r²SCAN+rVV10 gives orthorhombic Y4Mo4O11 [Pbam, No. 55] a formation energy per atom of -3.01 eV atom⁻¹.